Simulation summary

We ran rev-vdW-DF2 on r²SCAN+rVV10 geometries on 1H-MoSe₂ monolayer, free-standing, with one top-side Se point vacancy and one Cd atom (remark: not checked against measurements) and found that its through-layer migration barrier for an atom landing on the upper face, relative to its landing site is 4.84 eV and its Eb(bottom→top) through the sheet, referenced to the landing site is 4.62 eV. When the reaction Ru(CO)5* → Ru(CO)4* + CO* on Ru(0001) precovered with 10.1 O per nm² (1.59 nm² cell) is calculated with rev-vdW-DF2 (remark: this method missed its lab check on clean surfaces' barriers; the top lies below the separated reactants or products), the transition-state energy relative to the gas-phase reactant is -2.16 eV and the difference in gas-referenced transition-state energy between the covered and clean surfaces (covered − clean) is 2.35 eV. When W replacing Hf near the interface of an amorphous HfO₂ layer on amorphous SiO₂ (at a depth of 0.3 Å in amorphous HfO₂ from interface 2, 7-fold coordinated by O) is calculated with DFT (r2SCAN) (remark: one site in one model; a metastable level in HSE06; includes a wider rearrangement of the stack; not converged with the cell's size; the same calculation in HSE06 missed its lab check), the thermodynamic transition level ε(0/-2) relative to the valence band maximum of amorphous HfO₂ is 3.30 eV. When the reaction Mo(PF₃)₃* → Mo(PF₃)₂* + PF₃* on Mo/Si-terminated tetragonal MoSi₂(110) is calculated with harmonic transition-state theory on rev-vdW-DF2 (remark: this method missed its lab check on barriers; a ligand is bound by another atom than usual; no saddle, and the path may rise further), the log10 of the rate constant of the forward reaction in s⁻¹ at 200 °C is 11.5, the log10 of the rate constant of the forward reaction in s⁻¹ at 300 °C is 11.7, the log10 of the rate constant of the forward reaction in s⁻¹ at 400 °C is 11.8 and the lg(k_rev/s⁻¹) at 300 °C, site-normalised, unit coverages is 12.5. When the band of the bend of SH bonded to Ge (the higher in wavenumber of 2 such; one mode per cell) at the reacting site before the step S-H* + SiMe3(NMe2) → S-SiMe3* + HNMe2 on Ge(100)-(2×1) surface made up of H–Ge–Ge–SH dimers with all SH groups on one side of the row (cell area 1.3 nm²) is calculated with rev-vdW-DF2, the harmonic frequency is 710 1/cm. We ran hybrid DFT (HSE06) on N at the O position neighboring a vacancy on the O sublattice (N_{O}–V_{O}) in magnesium monoxide [Fm3̄m] (charge +2, spin 1/2, about C2 symmetry, nucleus: O with 6 Mg at 2.07 to 2.17 Å, 2.9 Å from the atom with the most spin, mean of 2 alike) and found that its spin-up minus spin-down p occupation in the atom's PAW sphere is 0.017 electrons. We ran PBEsol on HSE06 geometries on vanadium in an interstitial position in zinc-blende SiGe [F4̄3m] (an ordered alloy, charge +2, spin 3/2, about Td symmetry, nucleus: Si with 4 Ge at 2.39 to 2.47 Å and 1 V at 2.51 Å, 2.51 Å from the atom with the most spin, mean of 4 alike) (remark: the isotropic part lacks core polarization) and found that its isotropic hyperfine constant a(²⁹Si) is 7.64 MHz and its ²⁹Si anisotropic hyperfine parameter b (with A∥ = a + 2b) is 0.02 MHz. When the gas-phase protolysis SnCl2 + (CH3)3CNH2 → Sn((CH3)3CNH)Cl + HCl is calculated with collision-limit rate theory on ωB97M-V//ωB97X-D3(BJ) (remark: this method missed its lab check on rates; no saddle was found, and the real rate may be far lower), the upper bound on log10(reaction probability per collision) at 100 °C (high-pressure limit) is -11.7, the upper bound on log10(reaction probability per collision) at 200 °C (high-pressure limit) is -9.6, the upper bound on log10(reaction probability per collision) at 300 °C (high-pressure limit) is -8.3 and the upper bound on log10(reaction probability per collision) at 400 °C (high-pressure limit) is -7.3. When the reaction CH3CH(CH3)OH* → CH3CH(CH2)OH* + H* on Mo(110) precovered with 2.3 (EtCp) per nm² (1.75 nm² cell) is calculated with rev-vdW-DF2 (remark: this method missed its lab check on clean surfaces' barriers; the clean surface's cell may differ in width), the difference in gas-referenced transition-state energy between the covered and clean surfaces (covered − clean) is 0.71 eV. When O solute atom in the [001]-tilt Σ5 (310) symmetric grain boundary of bcc W (area per solute atom of 0.79 nm²) is calculated with DFT (PBEsol) (remark: only its sign in r2SCAN was checked against measurements), the Rice-Wang ΔW_sep per solute, no solute migration to a better surface site after cleavage (< 0 embrittling) is -2.56 eV. We ran rev-vdW-DF2//r²SCAN+rVV10 on the reaction O-InMe2* + OH → O-InMe(OH)* + Me (ligand's substitution by a radical; following O-H* + InMe3 → O-InMe2* + CH4; the grafted In is bonded to one O and one OH of the surface) on α-cristobalite SiO₂(101) slab with 4.9 single Si–OH groups per square nanometer of surface (1.63 nm² supercell) (remark: not checked against measurements; no saddle was found; the barrier from the intact adsorbed state is unknown) and found that its effective activation barrier E_eff (maximum height of any state above any preceding state, desorption included) is 0.30 eV. We ran PBEsol ΔSCF on r²SCAN geometries on O at the C position neighboring S at the C position (O_{C}–S_{C}) in 4H-carborundum [P6₃mc] (4H polytype, charge 0, on the C site with 4 Si at 1.89 Å and the C site with 4 Si at 1.88 to 1.90 Å, atom: Si with 1 O at 1.67 Å, 2 C at 1.88 to 1.91 Å, 2 Si at 2.32 to 2.62 Å and 1 S at 2.58 Å, 1.7 Å from the defect) (remark: such values missed their lab check; the frozen core may make Si's shifts 10 to 20% too large) and found that its Si 2p XPS chemical shift vs. the equivalent site in the defect-free crystal is -0.29 eV and its Si 2p BE shift referenced to the mean over Si sites in the pristine host is -0.31 eV.